Task: estimate the PBEsol result for polar orthorhombic (Pca21) HfO2 with Al on 12.5% of the cation sites and compensating vacancies on 3.12% of the O sites ((111) film at 0% biaxial strain, one quasi-random Hf28Al4O62 cell) (remark: not checked against measurements; a more distorted form of the stress-free polar phase is lower).
Answer: mean strain-clamped static permittivity, electronic plus ionic 24.3, static dielectric constant perpendicular to the film plane at constant strain 27.4, ⟨ε∞⟩ 4.88, εa at fixed strain (static, long axis) 19.6, static relative permittivity εr along the b axis at constant strain 25.1 and κ along the polar axis c (static, fixed strain) 28.2

Q: What does r2SCAN+rVV10 give for monoclinic (P21/c) Hf0.5Zr0.5O2 with Ba on 3.12% of the cation sites and compensating vacancies on 1.56% of the O sites (clamped to the polar phase's (001) plane at -1% biaxial strain, in its own lowest orientation, one quasi-random Zr16Hf15BaO63 cell) (remark: not checked against measurements)?
A: The mean strain-clamped static permittivity, electronic plus ionic is 18.3, the static ε^S33 in the film frame, long axis along the normal and twofold axis in the plane is 15.9, the ⟨ε∞⟩ is 4.76, the minimum principal value of the static relative permittivity tensor at fixed strain is 15.4, the median principal value of the static relative permittivity tensor, constant strain is 19.7 and the largest principal static dielectric constant at fixed strain is 20.0.